Computed values

interstitial O in amorphous In-Ga-Zn oxide (In:Ga:Zn = 1:4:1), at a site where it rests at charge 0 as a peroxide ion, with O bonded to Ga at 1.84 Å, Zn at 2.04 Å, and O bonded to In at 2.22 Å, Ga at 2.28 Å, Fermi level at the conduction band minimum, against ½O2 by DD-PBE0 (remark: a learned potential made the glass; not checked against measurements, and a related check on crystals missed; one site in one model; includes a lasting rearrangement of the glass) => formation energy in charge state 0 1.14 eV, formation energy in charge state -2 -2.95 eV
a regular Zn-O bond near the interface of amorphous HfO2 on amorphous InGaZnO4, 0.4 Å into the amorphous HfO2 from interface 1, total charge 0, reaction: Zn-O + H2 → Zn-H + H-O by r2SCAN+rVV10 (remark: one path at one site in one model; the reactants have a lower arrangement; not checked against measurements) => forward activation energy 0.76 eV
the aqueous conversion of [Ru(C6H6O7)(H2O)4]⁺ (octahedral, doublet, ligand bound by 1 alcohol O and 1 carboxyl O, protonated at carboxyl O ×2) to [Ru(C6H6O7)(H2O)3]⁺ (octahedral, doublet, ligand bound by 1 alcohol O and 2 carboxyl O, protonated at carboxyl O ×2), balanced by liquid water; ligand, in any protonation state: citrate by LC-ωPBE-D3(BJ)/SMD//B3LYP-D4 with no outer waters (remark: not checked against measurements) => standard free energy change ΔG° at 25 °C -15.1 kJ/mol
the reaction AlCl* → Al* + Cl* on Ir(111) by rev-vdW-DF2 (remark: this method puts whole depositions too far uphill) => ΔE<sub>rxn</sub> (species adsorbed separately) 0.98 eV
Si(001) 2x1 (rest of the surface covered with Cl), reaction SiH2Br2(g) → SiH2Br* + Br* (dissociative adsorption) at the two atoms of one dimer (bare Si and bare Si), calculated in a cell of 2.36 square nanometers by r2SCAN+rVV10 (remark: not checked against measurements) => initial-state adsorption energy ΔE<sub>ads</sub> (negative if energetically favourable) -0.78 eV, reaction energy relative to the separated reactants -2.42 eV
SiBr<sub>4</sub> adsorbed on OH-terminated amorphous HfO<sub>2</sub> (6.7 OH nm⁻²), coverage 0.84 × 10¹⁴ cm⁻², molecular state by rev-vdW-DF2//r2SCAN+rVV10 (remark: not checked against measurements; one small patch, and a learned potential made the glass; at best metastable, as a reacted form is lower in r2SCAN+rVV10) => ΔE<sub>ads</sub> (negative means binding) -1.23 eV
2H-molybdenum(IV) selenide, Ru interstitial, chemical potentials referenced to the elemental phases by r2SCAN+rVV10 with HSE06 band edges (remark: a lower state may be missing; not checked against measurements) => formation energy with the Fermi level at midgap 3.37 eV, most stable charge state with the Fermi level at midgap 0.00 e
interstitial platinum within the layer of free-standing single-layer 1T-PtSe<sub>2</sub> by rev-vdW-DF2 (remark: the same atoms are lower as another defect; not checked against measurements) => uncharged-defect formation energy (μ_Pt from bulk fcc Pt) 2.74 eV, defect formation energy in the neutral charge state, Pt-rich limit 2.74 eV, defect formation energy in the neutral charge state, Se-rich limit 3.62 eV
clean InP(110) surface, reaction Zn(CH3)2(g) → ZnCH3* + CH3* (dissociative adsorption; ZnCH3 goes to the P atom and CH3 to the In atom) at two bonded surface atoms (bare In and bare P), cell cross-section 1.47 nm² parallel to the surface by r2SCAN+rVV10 (remark: not checked against measurements) => binding energy before reaction (negative if bound) -0.99 eV, reaction energy relative to the separated reactants -1.33 eV
gallium(III) nitride in P6<sub>3</sub>mc, periodically ordered alloy containing 1 Be_Ga per 8 Ga lattice sites, WZ structure, P3m1 Ga<sub>7</sub>BeN<sub>8</sub> cell, charge state q = 0, tension ∥ [0001], other σ<sub>ij</sub> = 0 by r2SCAN => volume strain ε<sub>V</sub> in tension at ε = 9.7% 6.6 %, volume strain ε<sub>V</sub> in tension at ε = 10% 7.6 %, volume strain ε<sub>V</sub> in tension at ε = 12.5% 10.0 %
aluminium nitride in P6<sub>3</sub>mc, periodically ordered alloy containing 1 Zn_Al per 8 Al lattice sites, B4 parent lattice, cell formula Al<sub>7</sub>ZnN<sub>8</sub>, cell symmetry P3m1, total charge 0 by RPBE => average lattice parameter a referred to the host unit cell 3.160 Å, average lattice constant ⟨c⟩ in terms of the host cell 5.116 Å
4H-SiC in P63mc, P on Si's site next to interstitial H, 4H polytype, charge 0, on the Si site with 4 C at 1.89 to 1.90 Å, atom: C with 3 Si at 1.90 to 1.91 Å and 1 P at 1.98 Å, 2.0 Å from the defect by PBEsol ΔSCF on r2SCAN geometries (remark: such values missed their lab check) => C 1s core-level shift relative to the same site in the perfect crystal 0.16 eV, C 1s XPS chemical shift vs. the mean of all carbon sites in the defect-free crystal 0.18 eV
amorphous phase of In-Ga-Zn-O with 3:2:1 cation stoichiometry, O atom (bonded to 2 In and 2 Zn; 3.39 Å from the defect) at an O vacancy holding one H (charge -1; as H on metal; the missing O was bonded to 2 In, 1 Ga and 1 Zn; nearest metals Ga at 2.1 Å, In at 2.1 Å, Zn at 2.4 Å, In at 2.5 Å and In at 3.6 Å) by r2SCAN (remark: not checked against measurements; a learned potential made the glass; metals trap two of the electrons, and in HSE06 such forms are almost never as stable as charge +1; includes a lasting rearrangement of the glass; without the cell's charged background, about 0.2 eV higher per unit of positive charge; with the core hole its sign may differ) => initial-state ΔBE(O 1s) vs. the O mean in the defect-free film -0.03 eV, initial-state O 1s core-level binding energy shift relative to the same atom in the defect-free structure -0.39 eV
the gas-phase dissociative ionization e⁻ + IrS → Ir⁺ + S + 2 e⁻ by ωB97M-V//ωB97X-D3(BJ) (remark: not checked against measurements; includes a large, rough spin-orbit shift; a ground state's spin is unsure) => thermochemical onset at 0 K 12.92 eV
tungsten silicide(211) in I4/mmm, outer planes as cut: Si/Si/W/Si at depths of 0.0/0.5/0.9/1.4 Å, axes: 3.2 × 3.2 × 7.9 Å by RPBE//rev-vdW-DF2 (remark: not checked against measurements) => surface energy γ (at mid-range chemical potentials) 2.23 J/m2
bare ruthenium(0001), (tert-butylimido)tris(dimethylamido)tantalum adsorbed on a full inhibitor layer of (dimethylamino)trimethylsilane (bound by SiMe3(NMe2) → SiC5H14N* + ½ H2; 1.9 per nm²), less one molecule per cell,, cell footprint 1.57 nm² by transition-state theory on optB88-vdW//r2SCAN+rVV10 (remark: not checked against measurements; with estimated vibrations) => Arrhenius activation energy of molecular desorption at 250 °C 2.02 eV, log10 of the rate constant for non-dissociative desorption in s⁻¹ at 150 °C -0.5, log10 of the rate constant for non-dissociative desorption in s⁻¹ at 250 °C 4.2, log10 of the rate constant for non-dissociative desorption in s⁻¹ at 350 °C 7.3
freestanding corundum-type Al<sub>2</sub>O<sub>3</sub> (α phase, R-3c) nanosheet with (0001) faces and a thickness of 6 cation layers, hkl relative to a 4.8 Å × 4.8 Å × 13.0 Å cell, unpassivated by one-shot HSE06 on r2SCAN+rVV10 orbitals and geometries (remark: not checked against measurements) => surface energy γ (mean of both faces) 1.75 J/m2, energy relative to the bulk α (corundum, R-3c) phase 354.7 meV per cation
gas-phase dissociative electron attachment e⁻ + FeCpEt(CO) → FeCp(CO) + C2H5⁻ by ωB97M-V//ωB97X-D3(BJ) (remark: not checked against measurements; a ground state's spin is unsure) => thermochemical onset at 0 K 1.94 eV
amorphous InGaZnO4 (cooled at 270 K/ps), Ga atom (bonded to 4 O at 1.83 to 1.88 Å), defect-free, quenched sample 7 by HSE06 on r2SCAN geometries (remark: such values missed their lab check; a learned potential made the glass) => C_Q (e²qQ/h) of ⁷¹Ga 15.2 MHz
amorphous Si3N4 with 4.3 NH2 and 4.3 NH per nm², trimethylaluminium adsorbed, 1.16 nm² cell by transition-state theory on r2SCAN+rVV10 (remark: not checked against measurements; one patch of a glass that a learned potential made; the slab has a lower form) => Arrhenius activation energy of molecular desorption at 250 °C 1.53 eV, log10 of the attempt frequency for molecular desorption in s⁻¹ at 250 °C 18.9, log10 of the rate constant for non-dissociative desorption in s⁻¹ at 150 °C 0.6, log10 of the rate constant for non-dissociative desorption in s⁻¹ at 250 °C 4.1, log10 of the rate constant for non-dissociative desorption in s⁻¹ at 350 °C 6.5, log10 of the rate constant for non-dissociative desorption in s⁻¹ at 450 °C 8.2
bare, unpassivated NiSi(010) (space group No. 62, Pnma setting, b shortest), C atom (in C2H5Zn; bonded to 3 H and C) of reacted ZnEt2 (split into C2H5Zn (on Ni and Si) and C2H5 (on Si)), surface concentration Γ = 0.44 nm⁻² by RPBE ΔSCF on r2SCAN+rVV10 geometries (remark: its lab check passed, but had no case like this; the thin slab distorts; the surface is metastable, as it has a lower form; other products may be lower) => carbon 1s electron binding energy below the Fermi level after calibration against a single experimental peak 284.27 eV
InAs in F-43m, slip by 1/6[11-2] on (111), in the glide set, under 2% compressive biaxial strain in the plane by r2SCAN => magnitude of the slip displacement vector 2.444 Å
amorphous SiO<sub>2</sub> film surface with an areal OH density of 4.1/nm², reaction O-[C5H13O2Si]* + HfI4 → O-HfI3* + [C5H13O2Si]I at a full inhibitor layer of trimethoxy(propyl)silane (bound by Si(nPr)(OMe)3 + H* → SiC5H13O2* + CH4O; 2.8 per nm²), cell footprint 1.45 nm² by optB88-vdW//r2SCAN+rVV10 (remark: not checked against measurements; one patch of a glass that a learned potential made; the separated products may be too high; the slab has a lower form) => overall energy change of reaction from isolated reactants to isolated products 0.16 eV
a shorted capacitor of tetragonal (P4mm) BaTiO3 (001) between TiN(001) electrodes, 17 cation planes thick, ending in TiO2, rock-salt TiN strained to fit the film, abrupt single-domain model by TASK on r2SCAN+rVV10 geometries (remark: not checked against measurements; the electrode is strained by up to 6.1%; carriers spilled into the film in r2SCAN+rVV10, so barriers and fields reflect a pinned band edge, not the interface) => internal electric field along the film normal (positive along the polarization) -0.6 MV/cm